r2SCAN meta-GGA predicts that orthorhombic V₃Ru₃Rh₂ in Pmmm, no. 47 has an avg. Bader vol. (V) of 9.6 Å3, an avg. Bader vol. (Ru) of 15.6 Å3 and an avg. Bader vol. (Rh) of 16.3 Å3.
r²SCAN+rVV10 gives FrCu2BrCl2 in P21/m an avg. Bader vol. (Fr) of 40.5 Å3, an avg. Bader vol. (Cu) of 13.6 Å3, an avg. Bader vol. (Br) of 30.2 Å3 and an avg. Bader vol. (Cl) of 29.7 Å3.
r²SCAN+U gives triclinic ferric titanate in P1, no. 1 an avg. Bader vol. (Fe) of 8.0 Å3, an avg. Bader vol. (Ti) of 7.0 Å3 and an avg. Bader vol. (O) of 13.7 Å3.
r2SCAN meta-GGA gives monoclinic Zr₃Ru₂Ga₄ in C2/m, no. 12 an avg. Bader vol. (Zr) of 15.0 Å3, an avg. Bader vol. (Ru) of 20.3 Å3 and an avg. Bader vol. (Ga) of 18.0 Å3.
r²SCAN+rVV10 predicts that NaInP2S6 in Fdd2 has an avg. Bader vol. (Na) of 9.6 Å3, an avg. Bader vol. (In) of 15.0 Å3, an avg. Bader vol. (P) of 10.9 Å3 and an avg. Bader vol. (S) of 32.9 Å3.
r2SCAN meta-GGA gives La2RhPt6B in R-3m an avg. Bader vol. (La) of 20.3 Å3, an avg. Bader vol. (Rh) of 17.8 Å3, an avg. Bader vol. (Pt) of 20.3 Å3 and an avg. Bader vol. (B) of 5.2 Å3.
r2SCAN meta-GGA predicts that hexagonal Y₆AgGe₂ in P6̄2m, no. 189 has an avg. Bader vol. (Y) of 20.4 Å3, an avg. Bader vol. (Ag) of 39.3 Å3 and an avg. Bader vol. (Ge) of 38.2 Å3.
r2SCAN meta-GGA gives cubic ZrCu₄Ag in F4̄3m, no. 216 an avg. Bader vol. (Zr) of 13.8 Å3, an avg. Bader vol. (Cu) of 12.9 Å3 and an avg. Bader vol. (Ag) of 17.9 Å3.